DFT results

Si(100)-(2×1) passivated with one Cl per dimer atom (two per dimer), etch step Cl2(g) → Cl (near the surface, with no covalent bond to it) + Cl (on a further Si), with none of the surface's bonds parted (the first reaction of Cl2 near the Si-Ge back bond of (*Ge)SiCl3; once the site has reacted with 2 Cl2; Ge in place of three of the site's Si neighbours), 1.18 nm² surface cell by rev-vdW-DF2//r2SCAN+rVV10 (remark: r2SCAN+rVV10 missed its lab check on barriers; a higher saddle may lie on the way; another bond may react more easily; includes the strain of a crowded layer; the product is barely a minimum) -> reverse reaction barrier -0.03 eV
Pd_1 on Pt(110) by PBEsol (remark: the same calculation in r2SCAN+rVV10 missed its lab check on metal adatoms) -> adatom binding energy relative to the free atom (negative = bound) -4.523 eV
CHOH adsorbed on CO-precovered Rh(111) with 9.9 CO per nm², surface cell area 1.01 nm² by rev-vdW-DF2 -> q_Bader(ads) -0.03 e, adsorption-induced work function shift Δφ -0.49 eV, wavenumber of the stiffest harmonic adsorbate mode 3444 cm-1
the reaction CH3N(C)CH2C(CH2)O* + O* → CH3N(C)CH2C(CH)O* + OH* on Ni(111) by optB88-vdW//rev-vdW-DF2 (remark: the same calculation in rev-vdW-DF2 missed its lab check) -> E_act vs. separately adsorbed reactants 1.26 eV
splitting of chemisorbed SiCl₂CH₃ into adsorbed SiClCH₃ and a chlorine adatom on Si-terminated Mo₃Si(110) by harmonic transition-state theory on RPBE//rev-vdW-DF2 -> log10(k_f/s⁻¹) at 200 °C 8.6, log10(k_f/s⁻¹) at 300 °C 9.3, log10(k_f/s⁻¹) at 400 °C 9.9, log10 of the reverse rate constant in s⁻¹ at 300 °C, per site at unit coverages 10.0
the gas-phase dissociation AlMe2(NHMe)⁺ → AlMe2 + NHMe⁺ (rearranged) by ωB97M-V//ωB97X-D3(BJ) (remark: not checked against measurements) -> D(0 K) 2.16 eV
baddeleyite-type HfO₂, Hg_Hf defect, charge-state-specific ground-state geometry by HSE06 (remark: the supercell may bias an open shell's anisotropy; a charge isn't stable at this strain; not checked against measurements) -> ΔE^f (q = -1, E_F = E_v, hydrostatic, ΔV/V_0 = +1.5%) -161 meV, formation enthalpy change of the defect in charge state -1 with +2% equibiaxial strain in the (001) plane, Fermi energy at the valence-band edge -383 meV
gas-phase dissociative ionization e⁻ + Si(NMe2)2(OMe) → Si(NMe2)2⁺ + OCH3 + 2 e⁻ by ωB97M-V//ωB97X-D3(BJ) (remark: not checked against measurements) -> thermochemical threshold at 0 K 10.29 eV
HfO₂ in the polar orthorhombic Pca2_1 structure with La replacing 3.12% and Al replacing 3.12% of the cations, charge-balanced by vacancies on 1.56% of the O sites, stress-free, one Hf₃₀LaAlO₆₃ SQS, homogeneous ferroelectric reversal along the tetragonal-mediated path by LDA (remark: the same calculation in r2SCAN+rVV10 missed its lab check; the tetragonal structure is distorted; real films switch at far lower fields) -> E_c,int from the path's maximum slope, forward direction 15.5 MV/cm, intrinsic E_c from the steepest slope of the path (backward) 11.0 MV/cm
reaction 3 Rh(Me-amd)(CO)2(g) + 4 SiH3N(CH3)2(g) → Rh3Si4(s) + 3 CH3NCCH2(g) + 4 CH3NCH2(g) + 3 HCN(g) + 6 CO(g) + 25/2 H2(g), Me-amd: N,N'-dimethylacetamidinate by CCSD(T) with measured sublimation enthalpies and rev-vdW-DF2's formation energy of the solid -> heat of reaction at 298 K (ΔH) 9.49 eV
the gas-phase dissociation OsMe4⁺ → OsMe3 + CH3⁺ by ωB97M-V//ωB97X-D3(BJ) (remark: not checked against measurements) -> D(0 K) 5.47 eV
AlO_ads on ruthenium (0001) by rev-vdW-DF2 -> nearest surface Ru distance from adsorbate Al 2.46 Å, nearest surface Ru distance from adsorbate O 2.21 Å, aluminum–oxygen bond length in the adsorbate 1.80 Å